HSE06 gives Ca<sub>4</sub>P<sub>2</sub>O [I-42d, tetragonal] a calculated minimum direct band gap of 1.79 eV.

r2SCAN gives SnSrF<sub>6</sub> [P-31c, trigonal] an electron density-of-states effective mass of 0.73 m_e, a hole DOS mass of 49.65 m_e, a minimum interband spacing to the next-higher band over near-edge electron states of 0.70 eV, a m*<sub>e</sub> along the lightest axis of 0.72 m_e, a largest principal value of the conduction-band effective mass tensor of 0.76 m_e and an energy of the lowest opposite-spin conduction state above the conduction band minimum of 0.00 eV.